Computed values

[r²SCAN] Sr2NiPt2 (Immm): CIELAB lightness L* = 74, CIELAB red-green coordinate a* = 0.00, CIELAB yellow-blue coordinate b* = 2, C*_ab = 2
[r²SCAN] orthorhombic Ni3La2 (Cmce): R(450 nm) = 55 %, R(550 nm) = 58 %, R(633 nm) = 60 %, R(650 nm) = 61 %
[r²SCAN] Sc2Ir12P7 (P-6): CIELAB lightness L* = 74, CIELAB red-green coordinate a* = 0.00, CIELAB yellow-blue coordinate b* = -2, C*_ab = 2
[r²SCAN] orthorhombic TaGaMg2N4 (Pmn2_1): electron density-of-states effective mass = 2.1 m₀, electron effective density of states (Nc) at 300 K = 7.7e+19 per cm³, spacing of the two lowest CBs = 0.66 eV, effective hole mass = 2.0 m₀, valence-band density-of-states effective mass = 3.0 m₀, effective valence band density of states (300 K) = 1.3e+20 per cm³
[HSE] monoclinic Ca2GeP2 (P2_1/c): calculated smallest valence-to-conduction band separation at the same k-point = 1.18 eV, calculated band gap with SOC = 0.97 eV
[r2SCAN+rVV10] Mn2PdTe6 (P-31m): Mn 3d projected DOS at the Fermi level (states/eV per Mn atom) = 0.24, Pd 4d projected DOS at the Fermi level (states/eV per Pd atom) = 0.22, Te 5s projected DOS at the Fermi level (states/eV per Te atom) = 0.016, Te 5p projected DOS at the Fermi level (states/eV per Te atom) = 0.43
[r²SCAN] monoclinic Na3InP2O8 (C2/m): electron density-of-states effective mass = 0.54 m₀, electron effective density of states (Nc) at 300 K = 9.8e+18 per cm³, spacing of the two lowest CBs = 3.03 eV, effective hole mass = 2.4 m₀, valence-band density-of-states effective mass = 2.4 m₀, effective valence band density of states (300 K) = 9.4e+19 per cm³
[HSE] trigonal InPmPbBr6 (P-31c) (remark: 4f levels left out): calculated E_gap = 3.71 eV